Calculated properties

Calculations on an N vacancy in the near-interface region of Si₃N₄ on polar-face GaN (1.2 Å into the amorphous Si3N4 from interface 1, the Ga face, (0001), of GaN against Si3N4, at a site bonded to 1 Ga + 2 Si) with HISS (remark: one site in one model; a metastable level in HSE06; the same calculation in HSE06 missed its lab check) yield a transition level above valence band of GaN (+3/+2) of 1.60 eV. Calculations on the carbon interstitial complexed with the hydrogen interstitial in Si-I (charge -1, C1 symmetry, local vibrational mode: the 4th highest of 6) with DFT-r2SCAN yield a harmonic wavenumber of 827 cm-1 and a harmonic wavenumber (¹³C in place of ¹²C at the defect's C) of 804 cm-1. Calculations on a freestanding 0.83-nm-diameter nanowire oriented along the [001] direction of tetragonal CuAl₂ intermetallic (I4/mcm, #140) (18 atoms per repeat, as Al12Cu6) with PBEsol on rescaled r²SCAN geometries yield a density of states at the Fermi level of 0.341 states/(eV atom). Calculations on the intrinsic-type stacking fault on the (111) plane of cubic cadmium sulfide (CdS) (F4̄3m, #216) (repeated every 47 Å) with DFT-r2SCAN (remark: not checked against measurements; a shift away from the gap comes only from the repetition) yield a theoretical band gap narrowing of -0.003 eV, a valence band edge relative to the perfect crystal's of 0.006 eV and a conduction band edge relative to the perfect crystal's of 0.010 eV.